DFT results

| crystal | symmetry | method | result |
|---|---|---|---|
| TbCl2F | C2/c | the free ion's multiplets | effective magnetic moment of the free f ion at 300 K 9.7 μ_B |
| intermetallic LiCu6Al3 | P21/m | r2SCAN | shear modulus 50 GPa; E 131 GPa |